First-principles data

formula  space group  case  functional  remark  result
trigonal O2Si  P3_121, no. 152  α-quartz phase, sheared on the (11-20) plane in the [0001] direction, remaining stresses relaxed to zero  r²SCAN  the indices depend on the axes' setting, which may be turned 180° about c from the usual one  volume change (at 1.4% shear strain) 0.0 %; volume change (at 3.5% shear strain) 0.1 %; volume change (at 7% shear strain) 0.5 %; volume change (at 8.8% shear strain) 0.9 %; volume change (at 9.6% shear strain) 1.4 %; volume change (at 10.1% shear strain) 1.8 %
an isolated pair of neutral Na and Au atoms  -  lowest electronic state found, the interaction energy over the bare nuclei's repulsion  scalar-relativistic r2SCAN  not checked against measurements  screening function (1.2 Å apart) 0.00420; screening function (1.3 Å apart) 0.00292; screening function (1.4 Å apart) 0.00199; screening function (1.5 Å apart) 0.00132; screening function (1.6 Å apart) 0.000833; screening function (1.8 Å apart) 0.000200
distorted, bare (100) slab of cubic TaN  -  Mo atom (in F6Mo; bonded to 6 F, and to N and Ta of the surface) of reacted MoF6 (split into F5Mo (on N and Ta) and F (on Ta)), surface coverage 0.65 nm⁻²  r2SCAN+rVV10  the thin slab distorts; the surface is metastable, as it has a lower form; other products may be lower  shortest bond length Mo-F 1.87 Å; longest bond length Mo-F 2.34 Å; bond length Mo-N (to the surface) 2.27 Å; bond length Mo-Ta (to the surface) 2.54 Å; height above the adsorbate-free surface's top heavy atom 1.8 Å
a free-standing (0001) film of 8 cation layers cut from α (corundum, R-3c) Al2O3  -  indexed on a 4.8 × 4.8 × 13.0 Å cell, bare  r2SCAN+rVV10  not checked against measurements  surface energy (mean of both faces) 2.15 J/m²; energy relative to the bulk α (corundum, R-3c) phase 327.8 meV per cation; magnitude of the difference between its faces' vacuum levels 0.00 eV
Si_DB–F complex (Si back-bonded to Ge, O and Si) close to the interface of the HfO2/SiO2 bilayer with Si0.5Ge0.5(001) fully strained to Si  -  depth 0.4 Å in Si0.5Ge0.5, interface 4 = lower (001) Si0.5Ge0.5 face meeting SiO2  HSE06  one site in one model; shallow levels aren't counted; a lower structure may be missing  stable charge across the gap of Si0.5Ge0.5 0.00 e
the gas-phase dissociative electron attachment e⁻ + MoS3 → MoS2 + S⁻  -  -  ωB97M-V//ωB97X-D3(BJ)  not checked against measurements; unsure, as CCSD(T) disagrees  thermochemical threshold energy at 0 K 1.87 eV
transition state of the gas-phase reaction Si(CH3)2(N(CH3)2)2 + cyclo[OSiH2OSiH2] → Si(CH3)2(N(CH3)2)(OSiH2OSiH2N(CH3)2)  -  singlet path; second reactant: a molecular model of a siloxane ring of two Si; surface modeled: silica  ωB97X-D3(BJ)  -  Si-N distance (forming bond) 1.84 Å; Si-N Mayer bond order (forming bond) 0.80
bare Ir(111)  -  C atom (in C14H17Ru; bonded to 3 H and C) of the adsorbed product of the step Ru(EtCp)2 → C14H17Ru* + H* (Ru(EtCp)2 dissociates at a C-H bond of an ethyl's CH3), coverage 0.98 per nm²  r2SCAN on r2SCAN+rVV10 geometries  the product may have lower forms  Bader charge of C (ground state) -0.01 e; Bader charge of C (with the core hole, counting its charge) -1.07 e; adsorbate's gain of Bader electrons with the core hole (which overstates the charge transfer) 0.45
β-Si3N4(0001) with 6.0 NH2 and 6.0 NH per nm²  -  reaction N-Hf(NMe2)3* + NH3 → N-Hf(NH2)(NMe2)2* + HNMe2 (co-reactant's ligand exchange; following N-H* + Hf(NMe2)4 → N-Hf(NMe2)3* + HNMe2; the grafted Hf is bonded to one NH and one NH2 of the surface), 1.50 nm² cell  transition-state theory on r2SCAN+rVV10  this method missed its lab check on barriers  log10 of the rate constant of crossing the barrier in s⁻¹ (from the adsorbed state, 300 °C) 5.9; log10 of the rate constant of crossing the barrier in s⁻¹ (from the adsorbed state, 400 °C) 6.9
monoclinic HfO2  P21/c  P on Hf's site, charge +1, P relaxed off the site, no free-carrier scattering, 1e20 defects/cm³, 300 K, relaxation-time approximation  PBEsol (partly with r2SCAN force constants) + T-matrix and Boltzmann transport  the same calculation in r2SCAN missed its lab check on dopants that give free carriers; the defect's scattering is probably a little low; the host's anharmonic force constants fit less well than usual  phonon frequency (below which 50% of the heat is carried) 2.0 THz; phonon mean free path (below which 50% of the heat is carried) 27 nm
SiH4/AlN(10-10) adsorption system with a bare substrate  -  undissociated, 1.08 molecules/nm²  HSE06-D3//r2SCAN+rVV10  not checked against measurements; at best metastable, as a reacted form is lower in r2SCAN+rVV10  adsorption energy (negative if bound) -0.71 eV
α-AlF3(01-12) with one extra AlF3 formula unit  -  reaction Al* + F* + HCOOH(g) → Al(HCOO)* + HF(g) at the added Al atom (originally bonded to 5 F), surface area of 1.92 nm² per cell  RPBE//r2SCAN+rVV10  not checked against measurements; a state may be metastable  reaction energy of the ligand's uptake 0.13 eV
tBuNH2 adsorbed on Si(100)-(2×1), with one Cl on each dimer atom  -  undissociated, 0.85 molecules/nm²  r2SCAN+rVV10  at best metastable, as a reacted form is lower in r2SCAN+rVV10  shortest nonbonded distance from adsorbate N to surface Cl 3.22 Å
amorphous In-Ga-Zn oxide (In:Ga:Zn = 1:1:4)  -  O atom (bonded to 2 Ga and 1 Zn at 1.84 to 2.04 Å), defect-free, quenched sample 3  r2SCAN with semicore states  such values missed their lab check; a learned potential made the glass  quadrupole coupling C_Q of ¹⁷O 4.87 MHz
fluorine substituting for oxygen in amorphous gallium zinc oxide with Ga:Zn = 1:2  -  in place of an O atom that was bonded to four Zn atoms at 1.90, 1.92, 1.95 and 2.04 Å  r²SCAN  a learned potential made the glass; not checked against measurements; one site in one model  reaction energy of filling the O vacancy (negative if favourable) (from ½F2, charge 0 when empty and +1 when filled, Fermi level at the conduction band minimum) -4.21 eV; reaction energy of filling the O vacancy (negative if favourable) (from ½F2, charge +2 when empty and +1 when filled, Fermi level at the conduction band minimum) -4.44 eV
the aqueous equilibrium [TiO(OH)4]²⁻ + H4SiO4 ⇌ [Ti(H3SiO4)(OH)5]²⁻  -  ligand, in any protonation state: silicate  ωB97M-V/SMD//B3LYP-D4 with 12 explicit outer waters  not checked against measurements, and ωB97M-V/SMD's mean absolute error on binding constants is 1.8 log units  log10 of the equilibrium constant at 25 °C 3.8; standard Gibbs energy of reaction at 25 °C -21.9 kJ/mol
substitutional fluorine impurity (F_O) in amorphous In-Ga-Zn-O of composition In:Ga:Zn = 4:1:1  -  -  HSE06  a learned potential made the glass; not checked against measurements; the sites that gave a value needn't be typical  standard deviation over sites of the reaction energy of filling the O vacancy (from ½F2, charge 0 when empty and +1 when filled, Fermi level at the conduction band minimum) 0.14 eV; standard deviation over sites of the reaction energy of filling the O vacancy (from ½F2, charge +2 when empty and +1 when filled, Fermi level at the conduction band minimum) 0.30 eV
gas-phase reaction [Al(SMe)3]2 → 2 Al(SMe)3  -  -  a collision-limit estimate on r2SCAN-D4//PBE0-D3(BJ)  not checked against measurements  log10 of an upper bound on the high-pressure rate constant in s⁻¹ (200 °C) 1.4; log10 of an upper bound on the high-pressure rate constant in s⁻¹ (300 °C) 4.5; log10 of an upper bound on the high-pressure rate constant in s⁻¹ (400 °C) 6.7
amorphous Ta2O5 with 4.7×10¹⁴ OH/cm²  -  reaction [C2H5O]* + Hf(NMe2)4 → NMe2* + [C2H5O]Hf(NMe2)3 (Hf(NMe2)4 = tetrakis(dimethylamido)hafnium) at a full inhibitor layer of ethanol (bound by EtOH + OH* → C2H5O* + H2O; 4.7 per nm²), surface cell area 1.27 nm², p = 10 Pa  transition-state theory on optB88-vdW//r2SCAN+rVV10  not checked against measurements; from a constrained structure, not a true saddle; in the adsorbed product the ligand only bridges to the surface; one patch of a glass that a learned potential made; the products lie above the transition state; the slab has a lower form; with estimated vibrations  log10 of the net rate per site in s⁻¹, ignoring competing reactions (150 °C) -2.8; log10 of the net rate per site in s⁻¹, ignoring competing reactions (250 °C) -3.6; log10 of the net rate per site in s⁻¹, ignoring competing reactions (350 °C) -4.1
atomic Ni adsorbed on Ni/Si-terminated NiSi(111)  -  in-plane cell area 1.16 nm²  RPBE//rev-vdW-DF2  not checked against measurements; the surface itself rearranges; lies above a mixture of thinner and denser layers in rev-vdW-DF2; may be far too high, as forms that rebuild the surface were set aside  mean formation energy per adsorbate (13.0 per nm², against Ni(s)) -0.10 eV
Rh(cyclo[CCHCHCHCH]) adsorbed on Rh(111)  -  -  rev-vdW-DF2  -  shortest bond from adsorbate Rh to surface Rh 2.55 Å; shortest bond from adsorbate C to surface Rh 2.06 Å; Rh-C bond length within the adsorbate 1.99 Å; longest C-C bond length within the adsorbate 1.49 Å
amorphous In-Zn oxide (In:Zn = 1:5)  -  O atom (bonded to 2 In and 2 Zn at 1.95 to 2.30 Å), defect-free, quenched sample 1  r²SCAN  such values missed their lab check; a learned potential made the glass  quadrupole coupling C_Q of ¹⁷O 2.53 MHz; field-gradient asymmetry η 0.89
the second transition state in the aqueous cleavage of the Si-O bond of Si(C2H5)(OH)2-OSiH3 (a cluster model of a low-k film or a silane's monolayer) by H3PO4  -  3 further explicit waters, etchant at 1 mol/L, associative path; at this point: Si-O breaks and 3 H transfers  ωB97M-V/SMD//B3LYP-D4  -  Si-O Wiberg bond order (bond to the leaving group) 0.38; intrinsic atomic orbital charge on the central Si 1.77 e; intrinsic atomic orbital charge on the leaving O -0.88 e
Cu  Fm-3m  solute Mn on the (111) surface, unreconstructed, with the A step (close-packed, with a square microfacet), on the vicinal (557) surface with terraces 12.4 Å wide, one Mn per 7.6 Å of step, with Mn in place of a top-layer Cu atom in the terrace's middle  GGA-PBEsol  -  height above the unrelaxed terrace 0.11 Å; shortest Mn-Cu distance 2.53 Å